| Formula | Symmetry | Case | Method | Specific surface energy [J/m2] |
|---|---|---|---|---|
| Y4Ga2O | P21/m | (010) surface | PBEsol | 1.16 |